BN (F-43m), recoiling N atom, bonded to 4 B, 184-atom cell at 0 K, kicked along [0.32 -0.48 1], 26° from pointing at a bonded neighbour, on a line that passes 0.6 Å from the N atom 4.4 Å ahead
functional: r²SCAN molecular dynamics
remark: not checked against measurements; from the kinematics of one head-on collision with a free atom
minimum incident Xe ion energy to transfer the threshold displacement energy (any surviving defect): 154 eV
knock-on threshold E_th (incident electron energy, any stable defect): 271 keV